Formula & Space group & Method & Result \\
\hline
BaRuF5 & P212121 & r2SCAN & mass density 5.54 g/cm3; formation energy with respect to competing phases 34 meV/atom; cohesive energy (E_coh) 4.73 eV per atom \\
Mg₂PtSi & P6₃/mmc & r2SCAN & mass density 6.70 g/cm3; formation energy with respect to competing phases -12 meV/atom; cohesive energy (E_coh) 4.11 eV per atom; density of states at the Fermi level 0.20 per eV per atom \\
HgAlSiSb₃ & P3m1 & r2SCAN+rVV10 & mass density 5.87 g/cm3; formation energy with respect to competing phases 170 meV/atom; cohesive energy (E_coh) 2.86 eV per atom; density of states at the Fermi level 0.33 per eV per atom \\
TiVO₄(NO₃) & Pbca & r2SCAN+rVV10 & mass density 2.84 g/cm3; formation energy with respect to competing phases 3 meV/atom; cohesive energy (E_coh) 5.44 eV per atom \\
LaSc₃Si₃ & P6₃/mmc & r2SCAN & mass density 3.90 g/cm3; formation energy with respect to competing phases 258 meV/atom; cohesive energy (E_coh) 4.86 eV per atom; density of states at the Fermi level 0.29 per eV per atom \\
CuNiF7 & P-1 & r2SCAN & mass density 3.89 g/cm3; cohesive energy (E_coh) 3.19 eV per atom \\
Ag₃PdGaO₄ & P3̄m1 & r2SCAN & mass density 7.87 g/cm3; formation energy with respect to competing phases 56 meV/atom; cohesive energy (E_coh) 3.76 eV per atom; density of states at the Fermi level 0.19 per eV per atom \\
Li₂Ru₂BAs₂ & I4/mmm & r2SCAN & mass density 5.83 g/cm3; formation energy with respect to competing phases 195 meV/atom; cohesive energy (E_coh) 4.31 eV per atom; density of states at the Fermi level 0.55 per eV per atom \\